Calculated properties

KPdCrF6 (space group #146) was studied in DFT (r2SCAN), where its computed electronic band gap equals 1.33 eV.